{"compound": "Au6PdCoMn", "space_group": "Cm", "method": "DFT (PBEsol)", "E_mix (ref. Mn2PdAu6 and Co2PdAu6, both C2/m) [meV/atom]": 0.434, "isotropic Poisson ratio (VRH)": 0.386, "longitudinal sound speed in the polycrystalline material [km s⁻¹]": 3.742, "transverse elastic wave velocity in the polycrystal [km s⁻¹]": 1.612, "Debye temperature from elastic wave velocities [K]": 216.3}